Calculated properties

| Crystal | Case | Theory | Remark | Result |
|---|---|---|---|---|
| clean (111) facet of Cu | H2O adsorbed on a full inhibitor layer of 3-hexyne (bound by hexyne → C6H9* + ½ H2; 2.7 per nm²), 1.48 nm² cell | r2SCAN+rVV10 | - | difference in cell dipole moment, after minus before adsorption (positive if its positive end points outward) -0.17 e Å; ΔWF upon adsorption 0.21 eV; vibrational zero-point term in the adsorption energy 0.04 eV; harmonic ΔS of adsorption at 250 °C and 1 bar -115 J/(mol K) |
| the reaction C2H4* → 2 CH2* on Al/Ni-terminated NiAl(110) | - | RPBE//rev-vdW-DF2 | the reactant is unbound in this method, so this means little | reaction barrier measured from the adsorbed reactant 1.50 eV |
| clean (0001) facet of Ru | reaction MoCl5 → MoCl4* + Cl* at a full inhibitor layer of ethanol (bound by EtOH → C2H5O* + ½ H2; 5.7 per nm²), less one molecule per cell,, 1.57 nm² cell | optB88-vdW//r2SCAN+rVV10 | not checked against measurements; the inhibitors move aside, over an unknown barrier | reaction energy to the adsorbed products, relative to the separated reactants -3.72 eV |
| clean Si(001)-2×1 | reaction N (adatom) + Si (top layer) → N (top layer) + Si (adatom) (an adatom's exchange into the top layer), 2.36 nm² cell | rev-vdW-DF2//r2SCAN+rVV10 | not checked against measurements; a bare dimer is flat rather than buckled in some state | net energy change on reaction, ΔE 0.54 eV; energy of reaction to the product, lowest-energy site found 0.25 eV |